Zn2CdMgS4 (space group R3m) / DSH / calculated bandgap energy 3.61 eV
CsAlSi (space group P-6m2) / optB88-vdW (remark: doubtful: the gap is so narrow that the bands may be inverted) / electron band mass 0.26 mₑ
RhCa3Sr (space group Pm-3m) / r²SCAN+rVV10 / ΔE_f -0.17 eV per atom
LiHfIrGe (space group F-43m) / r2SCAN meta-GGA / V/N 15.0 Å^3/atom
Au2InAg2Sb (space group P-4m2) / PET-OMAD-S (machine-learned potential) (remark: without LO-TO splitting) / highest Γ-point phonon frequency 149 cm^-1
NbRuCu4 (space group F-43m) / DFT-LDA / V/N 12.1 Å^3/atom
Pb2LaNbO6 (space group I4/m) / HLE16 / m_h* (harmonic average over directions) 0.891 mₑ
Pd2Ti (space group I4/mmm), uniaxial strain ε = -1% along [001] / r2SCAN meta-GGA / density of electronic states g(E) within roughly 0.2 eV on either side of the Fermi level 0.648 states/eV per atom / mean Fermi velocity ⟨v_F⟩ 3.277 10⁵ m/s / strain energy per atom 0.629 meV/atom / uniaxial normal stress (compression negative) -1.425 GPa
CdZnLa2Cs2Se6 (space group Amm2) / r2SCAN meta-GGA / lowest Γ-point phonon frequency excluding acoustic modes (imaginary reported as negative) 29.50 cm^-1 / mean clamped-ion dielectric constant 4.797 / long-wavelength index of refraction (isotropic average) 2.190
HfWS4 (space group P-6m2) / r²SCAN+D3(BJ) / V/N 19.9 Å^3/atom
TiCrCN (space group R3m), under 7.5 GPa / r²SCAN+SOC / net magnetization 0.62 μB/atom
NbOsP (space group F-43m) / mTASK / electron band mass 0.28 mₑ
Ag4CaP2 (space group Cmmm), under 10 GPa / SOGGA / density of electronic states g(E) within roughly 0.2 eV on either side of the Fermi level 0.234 states/eV per atom
Sr2GeO4 (space group P21/c) / DFT (PBEsol) / lowest Γ-point phonon frequency excluding acoustic modes (imaginary reported as negative) 64.43 cm^-1 / mean clamped-ion dielectric constant 3.505 / long-wavelength index of refraction (isotropic average) 1.872
Li3NaB2F10 (space group C2/m), (001)-plane biaxial strain: +0.5% / HSE06 hybrid DFT (remark: without LO-TO splitting) / highest Γ-point phonon frequency 1111 cm^-1
MnCaF6 (space group R-3) / r2SCAN meta-GGA (remark: doubtful: it relaxed to a cell whose proportions differ from the given one's by over 8%) / calculated bandgap energy 3.58 eV
Mg2Rb2PSb (space group P4mm) / TPSS / electron band mass 0.19 mₑ
BiLi2K (space group Pmmn) / optB88-vdW / V/N 29.6 Å^3/atom
4H-SiC (space group P6_3mc), under 5 GPa / QSGW / calculated min. direct gap 4.767 eV; vs expt.: SiC (cubic, F-43m) at ambient pressure: smallest direct gap = 6.0 eV (300 K)
Mo3V (space group Immm) / DFT (PBEsol) / intrinsic resistivity at 300 K 4.7 μΩ cm
Cd2Zn2SeTe3 (space group R3m) / r2SCAN meta-GGA / ΔE_f -0.57 eV per atom
AlTaHf2 (space group P4/mmm) / MACE-MPA-0 (machine-learned potential) / lowest Γ-point phonon frequency excluding acoustic modes (imaginary reported as negative) 99.25 cm^-1
W2B (space group I4/mcm), (110)-plane biaxial strain: +1.5% / MS2 / density of electronic states g(E) within roughly 0.2 eV on either side of the Fermi level 0.565 states/eV per atom
Sn2Al3CuY3 (space group P-62m) / HSE06 hybrid DFT / ΔE_f -0.65 eV per atom